1. BAl₃P₃As (space group P3m1): mBEEF formation energy -0.42 eV/atom